Calculated properties

We ran LDA on NbIrCuAl (space group P-43m) and found that its density of electronic states g(E) within roughly 0.4 eV on either side of the Fermi level is 0.516 states/eV per atom.
We ran LAK on K2AcBiTe4 (space group P2/m) and found that its computed energy gap is 1.83 eV.
We ran rSCAN on CsAg2Br3 (space group Cmcm) (remark: doubtful: it includes the strain energy of another functional's geometry) and found that its enthalpy of formation is -1.05 eV atom⁻¹.
When Lu4Si3GeO14 (space group R-3m) is calculated with GGA-PBEsol, the computed energy gap is 4.30 eV.
When BaSrMgGa2Sb4 (space group Cm) is calculated with HSE, the computed energy gap is 0.00 eV.
We ran AM05 on PtAgRu6 (space group P2/m) and found that its density of electronic states g(E) within roughly 0.2 eV on either side of the Fermi level is 0.920 states/eV per atom.
When C12H8AgN5O3 (space group C2) is calculated with r2SCAN+D3(BJ)-ATM, the direction-averaged hole mass mh (harmonic mean) is 4.007 m0.
When BeHg3S4 (space group P-43m) (at a pressure of 1 GPa) is calculated with DSH, the strong-absorption edge at α = 10 × 10⁴ cm⁻¹ is 2.772 eV, the 589 nm reflectivity is 24.17 %, the real refractive index (589 nm) is 2.910, the imaginary part of the refractive index at 589 nm is 0.250, the real refractive index (193 nm) is 2.716 and the imaginary part of the refractive index at 193 nm is 1.117.
When Ir3Pd (space group Pmmn) is calculated with HSE, the computed energy gap is 0.00 eV.
When Sr2Si3O8 (space group C2/m) is calculated with MACE-MPA-0 (machine-learned potential), the cell volume per atom is 11.7 Å^3/atom.
We ran SOGGA11 on HgZnSSe (space group P2/m) and found that its enthalpy of formation is -0.23 eV atom⁻¹.
We ran r²SCAN on strontium indate (space group Ama2) (-0.75% biaxial strain parallel to (001)) and found that its longest center-to-vertex distance in the In coordination polyhedron is 2.076 Å and its (001) out-of-plane strain is 0.392 %.
When Sr2GaTe4 (space group P2_1/m) is calculated with PET-OMAD-S (machine-learned potential) (remark: without LO-TO splitting), the highest phonon wavenumber at q = 0 (without LO–TO splitting) is 227 cm-1.
We ran PBEsol+SOC on TaV5Rh2 (space group P-4m2) (+1% biaxial strain in the (001) plane) (remark: doubtful: the average over energy may be far from the value at the Fermi level itself, and can even change the other way) and found that its density of electronic states g(E) within roughly 0.2 eV on either side of the Fermi level is 0.859 states/eV per atom.
When BaAl2HfO6 (space group P4/mmm) is calculated with LAK, the direction-averaged hole mass mh (harmonic mean) is 2.107 m0.
We ran HSE on Mn3Sn (space group P6_3/mmc) (under +3.6% shear between [0001] and [1-100]) and found that its total magnetic moment per atom is 2.64 μB/atom.